Calculated properties

At the PBEsol level, the (10-10) surface of RhAuSn2 (P-3m1) (10.8 Å film) shows a density of states within about 0.2 eV of the Fermi energy of 0.490 states/eV per atom.
According to r2SCAN, the (010) surface of MgZrNi2 (Amm2) (6.7 Å film) has a density of states within about 0.2 eV of the Fermi energy of 0.883 states/eV per atom.
At the PBEsol level, the (110) surface plane of AgAuCaSr (F4̄3m) (5.2 Å thick layer) (remark: doubtful) shows a density of states within about 0.2 eV of the Fermi energy of 0.711 states/eV per atom.
At the r2SCAN level, the (110) surface plane of NiPd₂Co₂ (I4mm) (7.4 Å thick layer) shows a density of states within about 0.2 eV of the Fermi energy of 0.927 states/eV per atom, a spin polarization near E_F of -70.00 % and a highest spin moment of any atom of 2.200 μB.
According to HSE06, the (101) surface plane of Zn₅Zr₄Ca (P4/mmm) (9.9 Å thick layer) has a density of states within about 0.2 eV of the Fermi energy of 0.650 states/eV per atom.
According to r2SCAN+D3(BJ), the (100) surface plane of PdV₂ (P4/nmm) (7.4 Å thick layer) (remark: doubtful) has a density of states within about 0.2 eV of the Fermi energy of 0.788 states/eV per atom, a spin polarization near E_F of 28.22 % and a highest spin moment of any atom of 1.981 μB.
At the HSE06 level, the (100) surface plane of Ag₂Au₄Pd₅ (P1̄) (14.3 Å thick layer) shows a density of states within about 0.2 eV of the Fermi energy of 0.232 states/eV per atom.
According to BEEF-vdW, the (100) surface of LaGaAl3 (I4mm) (10.6 Å film) (remark: doubtful) has a density of states within about 0.2 eV of the Fermi energy of 0.547 states/eV per atom.
According to TM, the (100) surface of CaNiCN (P4/nmm) (10.3 Å film) has a density of states within about 0.2 eV of the Fermi energy of 0.435 states/eV per atom.
At the LDA level, the (112̄0) surface plane of ZnV₄C₂S (P6̄m2) (4.5 Å thick layer) shows a density of states within about 0.2 eV of the Fermi energy of 0.625 states/eV per atom.
According to PBEsol, the (010) surface of AgSnCrSe3 (Cmcm) (21.5 Å film) has a density of states within about 0.2 eV of the Fermi energy of 0.227 states/eV per atom, a spin polarization near E_F of 92.05 % and a highest spin moment of any atom of 2.905 μB.
According to AM05, a (110) film of Nb4Mo (about 10 Å thick ({310} on the underlying cubic axes), with W for the outermost Nb) has a density of states within about 0.2 eV of the Fermi energy of 1.132 states/eV per atom.
At the BLYP level, the (100) surface plane of In₂Pd (I4/mcm) (13.1 Å thick layer) shows a density of states within about 0.2 eV of the Fermi energy of 0.420 states/eV per atom.
At the r2SCAN level, the (100) surface plane of Zn₅Pd₂Ir (I4/mmm) (5.8 Å thick layer) (remark: doubtful) shows a density of states within about 0.2 eV of the Fermi energy of 0.331 states/eV per atom.
At the PBEsol level, Mg4GaSn (P4/mmm) shows a density of states within about 0.2 eV of the Fermi energy of 0.356 states/eV per atom, a Voigt–Reuss–Hill shear modulus of 25.52 GPa, a modulus of elasticity (Hill average) of 64.02 GPa, a single-crystal elastic constant C11 of 77.80 GPa, a single-crystal elastic constant C12 of 21.42 GPa and a single-crystal elastic constant C13 of 29.51 GPa.
According to PBEsol, Nb₂CN (Imm2) has a density of states within about 0.2 eV of the Fermi energy of 0.499 states/eV per atom and an average Fermi velocity of 3.467 10⁵ m/s.
According to r2SCAN, the (110) surface plane of CuFe₂Hf₃ (P4/mmm) (8.7 Å thick layer) has a density of states within about 0.2 eV of the Fermi energy of 0.728 states/eV per atom.
At the PBEsol level, RhNiCuGa (F-43m) shows a density of states within about 0.2 eV of the Fermi energy of 0.355 states/eV per atom, an average Fermi velocity of 4.957 10⁵ m/s, a Voigt–Reuss–Hill shear modulus of 68.58 GPa, a modulus of elasticity (Hill average) of 185.1 GPa, a single-crystal elastic constant C11 of 248.7 GPa and a single-crystal elastic constant C12 of 183.7 GPa.
According to HSE06, the (112̄0) surface plane of Ru₃Cr (P6̄m2) (5.3 Å thick layer) has a density of states within about 0.2 eV of the Fermi energy of 0.618 states/eV per atom.
According to HSE06, a (110) film of Ti2MoAl (about 14 Å thick) has a density of states within about 0.2 eV of the Fermi energy of 0.678 states/eV per atom.
According to r2SCAN, the (110) surface of Hf2Pt3Pd (P4mm) (7.2 Å film) has a density of states within about 0.2 eV of the Fermi energy of 0.413 states/eV per atom.
According to r2SCAN+D3(BJ)-ATM+SOC, the (001) surface of AuIn3 (Pmmn) (18.1 Å film) (remark: doubtful) has a density of states within about 0.2 eV of the Fermi energy of 0.362 states/eV per atom.
At the LDA level, the (112̄0) surface plane of AgAuPt₂Sc₄ (R3̄m) (7.0 Å thick layer) shows a density of states within about 0.2 eV of the Fermi energy of 0.709 states/eV per atom.
According to HSE06, the (100) surface of MoRh4Pt4 (I4/mmm) (16.3 Å film) has a density of states within about 0.2 eV of the Fermi energy of 0.741 states/eV per atom.